First-principles data

As measured, the interface of Si with GaSe has a valence band offset of 0.74 eV (Si's edge is the higher, amorphous Si on cleaved GaSe, photoemission) and a conduction band offset of 0.2 eV (GaSe's edge is the higher, amorphous Si on cleaved GaSe, photoemission). GaSe(0001) [P6_3/mmc] on Si(111), lattice match 2 was studied in r2SCAN+rVV10 with HSE06 band edges, where its band offset VBM(film) − VBM(substrate) equals -0.512 eV and its band offset CBM(film) − CBM(substrate) equals 0.166 eV.
Cu2O(111) on Zn2SnO4(101) [spinel (111)], lattice match 2 was studied in r2SCAN+rVV10 with HSE06 band edges, where its band offset VBM(film) − VBM(substrate) equals 1.77 eV and its band offset CBM(film) − CBM(substrate) equals 0.910 eV.
Within r2SCAN+rVV10 with HSE06 band edges, Pnma SrZnO2(001) on F-43m BAs(111)A, fit 2 is found to have a band offset VBM(film) − VBM(substrate) of -2.62 eV and a band offset CBM(film) − CBM(substrate) of -0.521 eV.
R-3m MgB9N(0001) on P3221 SiO2(10-10) was studied in r2SCAN+rVV10 with HSE06 band edges, where its band offset VBM(film) − VBM(substrate) equals 3.68 eV and its band offset CBM(film) − CBM(substrate) equals -1.83 eV.